DFT results

A neutral gold vacancy in Au3HfTe4 [P-43m] (Au-rich) was studied in r²SCAN+rVV10, where its formation energy equals 0.97 eV. A neutral Cu vacancy in AgCuHgGeTe4 [I-4] (Cu-rich) was studied in r²SCAN+rVV10, where its formation energy equals 0.29 eV. Within r²SCAN+rVV10, a neutral Ag vacancy in Ag2Al2SeS3 [C2] (Ag-rich) is found to have a formation energy of 1.18 eV. A neutral oxygen vacancy in B2GaO6Sc [R-3] (O-rich) was studied in r2SCAN meta-GGA, where its formation energy equals 6.45 eV. Within r²SCAN+rVV10, a neutral tellurium vacancy in Ge3LiSbTe5 [R3m] (Te-rich) is found to have a formation energy of 1.65 eV. A neutral Se vacancy in TlAsSe2 [P21/c] (Se-rich) was studied in r2SCAN meta-GGA, where its formation energy equals 0.79 eV. A neutral nickel vacancy in NiO [Fm-3m] (Ni-rich) was studied in r²SCAN+U, where its formation energy equals 3.74 eV. A neutral Bi vacancy in RbSr2BiO5 [Immm] (Bi-rich) was studied in r2SCAN meta-GGA, where its formation energy equals 6.91 eV. Within r²SCAN+U, a neutral oxygen vacancy in Cd2FeO6Sb [R3] (O-rich) is found to have a formation energy of 3.68 eV. Within r2SCAN meta-GGA, a neutral selenium vacancy in Al2Hg3Se6 [R3] (Se-rich) is found to have a formation energy of 0.41 eV. A neutral Al vacancy in rhombohedral Al4C3 [R-3m] (Al-rich) was studied in r²SCAN+rVV10, where its formation energy equals 4.20 eV. Within r²SCAN+rVV10, a neutral tellurium vacancy in AgDyTe2 [P-421m] (Te-rich) is found to have a formation energy of 3.07 eV. A neutral Cu vacancy in CaCuP [P63/mmc] (Cu-rich) was studied in r2SCAN meta-GGA, where its formation energy equals 0.35 eV. A neutral lanthanum vacancy in LaPdTl [P-62m] (La-rich) was studied in r2SCAN meta-GGA, where its formation energy equals 3.18 eV. A neutral S vacancy in GaSiS [R-3m] (S-rich) was studied in HSE06 hybrid DFT, where its formation energy equals 3.56 eV. A neutral sodium vacancy in AuNaSn [Pnma] (Na-rich) was studied in r2SCAN meta-GGA, where its formation energy equals 1.43 eV.